First-principles data

GGA-PBEsol predicts that the band of the antisymmetric N-H stretch of weakly hydrogen-bonded NH2 bonded to Si (5 modes per cell) at the reacting site before the step Ru(dmbd)(CO)3 → Ru(dmbd)(CO)2* + CO (dmbd = 2,3-dimethylbutadiene) on β-Si3N4(0001) with 6.0 NH2 and 6.0 NH per nm² (1.5 nm² cell) has a mean bond length ⟨r⟩ of the stretching bonds of 1.023 Å.
rev-vdW-DF2 predicts that the band of the O-H stretch of OH bonded to Si (one mode per cell) at the reacting site after the step O-H* + (O)2Hf(C5H5)(NMe2)* → (O)3Hf(C5H5)* + HNMe2 (earlier: HfCp(NMe2)3 binds at O-H and loses NMe2 as HNMe2, then the grafted group loses NMe2 as HNMe2 to another O-H) on a-SiO2 terminated by OH at an areal density of 4.1 nm⁻² (cell covering 1.5 square nanometres) (remark: one small patch, and a learned potential made the glass; the product may have lower forms) has a mean bond length ⟨r⟩ of the stretching bonds of 0.972 Å.
rev-vdW-DF2 gives the band of the Si-O stretch of O bonded to Ga and Si (one mode per cell) at the reacting site before the step O-Si(SiCl3)Cl2* + H2O → O-Si(SiCl3)Cl(OH)* + HCl (earlier: Si2Cl6 binds at O-H and loses Cl as HCl; SiCl3 = trichlorosilyl) on a-InGaZnO4 terminated by OH at an areal density of 6.9 nm⁻² (cell covering 1.2 square nanometres) (remark: one small patch, and a learned potential made the glass) a mean bond length ⟨r⟩ of the stretching bonds of 1.605 Å.
rev-vdW-DF2 gives the band of the Si-H stretch of SiH bonded to Ge and two Si (one mode per cell) beside the reacting site before the step B2H6(g) → BH3* + BH3(g) (at two bonded surface atoms (bare Ge and bare Ge)) on otherwise H-terminated Si(110) (cell covering 1.3 square nanometres) a mean bond length ⟨r⟩ of the stretching bonds of 1.511 Å.
GGA-PBEsol gives the band of the antisymmetric W-F stretch of F bonded to W (one mode per cell) at the reacting site after the step WF5* → WF4* + F* (earlier: WF6 dissociates at its bond to F) on clean Ru(0001) surface (cell covering 1.0 square nanometres) (remark: the product may have lower forms) a mean bond length ⟨r⟩ of the stretching bonds of 1.847 Å.
GGA-PBEsol predicts that the band of the O-H stretch of OH bonded to Al (one mode per cell) on AlN(0001) slab with its topmost Al atoms present as 75% Al–OH and 25% Al–H2O (cell covering 1.0 square nanometres) (remark: the slab has an unscreened polarization field) has a mean bond length ⟨r⟩ of the stretching bonds of 0.973 Å.
GGA-PBEsol predicts that the band of the Si-O stretch of O bonded to three Hf and Si (mixed with the bend of OH bonded to two Hf; 2 modes per cell) at the reacting site after the step O-H* + Si2Cl6 → O-Si(SiCl3)Cl2* + HCl (SiCl3 = trichlorosilyl) on hydroxylated monoclinic HfO2(-111), with 2.3 terminal OH and 2.3 bridging OH per nm² (1.3 nm² cell) (remark: the product may have lower forms) has a mean bond length ⟨r⟩ of the stretching bonds of 1.773 Å.
rev-vdW-DF2 gives the band of the antisymmetric C-H stretch of CH3 bonded to N (2 modes per cell) at the reacting site after the step SiMe3(NMe2) → SiMe3* + NMe2* on clean Al(111) surface (cell covering 1.1 square nanometres) (remark: the product may have lower forms) a mean bond length ⟨r⟩ of the stretching bonds of 1.106 Å.
GGA-PBEsol gives the band of the antisymmetric Hf-N stretch of N bonded to two C and Hf (mixed with the rock of CH3 bonded to N; symmetric N-C stretch of CH3 bonded to N; 2 modes per cell) at the reacting site after the step Ge-H* + Hf(NMe2)4 → Ge-Hf(NMe2)3* + HNMe2 on H-terminated Ge(100)-(2×1) (one H per dimer atom) (cell covering 1.3 square nanometres) (remark: the product may have lower forms) a mean bond length ⟨r⟩ of the stretching bonds of 2.002 Å.